First-principles data

- clean, distorted cubic TaN(100) surface, surface N atom (bonded to 5 Ta, and to Ru of the adsorbate; 0.8 Å below the adsorbate-free surface's top heavy atom) beside intact adsorbed RuO4, 0.65 nm⁻² coverage: r2SCAN+rVV10 (remark: the thin slab distorts; the surface is metastable, as it has a lower form; partly dissociated, with a bond stretched by over 18%; may be in another magnetic state; a bond of the surface opens) minimum N–Ta bond length 2.04 Å, largest bond length d(N–Ta) 2.22 Å, r(N_surf–Ru_ads) 2.56 Å